Cd3Te2Se [#9]; HSE06 with spin-orbit coupling where it matters, averaged at 300 K, over all directions; avg. m_h* at the HSE06 level: 0.56 m₀
IrRuEr [#74]; r²SCAN (remark: 4f moments left out); max. atomic moment: 0.21 μB; saturation magnetisation μ_0M_s: 0.06 T; absolute DOS spin polarization at E_F: 7 %